Task: estimate the rev-vdW-DF2 result for the reaction Ni(iPr-amd)2* → Ni(CH3CH(CH2)NC(CH3)NCH(CH3)CH3)(iPr-amd)* + H* on Ni/Si-terminated NiSi(010) (axes b < a < c) (iPr-amd: N,N'-diisopropylacetamidinate) (remark: this method puts whole depositions too far uphill; the surface itself rearranges).
Answer: surface reaction energy ΔE, each adsorbate in its own cell -1.53 eV

Task: estimate the r2SCAN+rVV10//rev-vdW-DF2 result for cyclo[C(CHCH3)CH(O)CHCHCH]* + O* → cyclo[C(CHCH2)CH(O)CHCHCH]* + OH* on Rh(100) (remark: not checked against measurements).
Answer: surface reaction energy ΔE, each adsorbate in its own cell -0.41 eV

Task: estimate the RPBE//rev-vdW-DF2 result for conversion of the ring species cyclo[CCCH2CHCCHCH2CH]* to cyclo[CCCHCH2CHCCHCH]* with release of H* onto Pt(111) (remark: not checked against measurements).
Answer: surface reaction energy ΔE, each adsorbate in its own cell 0.23 eV

Q: What does optB88-vdW//rev-vdW-DF2 give for the reaction SiCl2* → SiCl* + Cl* on Si-terminated Mo3Si(110) precovered with 4.4 Cl per nm² (1.35 nm² cell) (remark: not checked against measurements)?
A: The surface reaction energy ΔE, each adsorbate in its own cell is -0.04 eV.